Simulation summary

crystal & space group & functional & mean atomic volume [A^3/atom] \\
\hline
Al5Se8 & F-43m & r2SCAN+rVV10 & 21.6 \\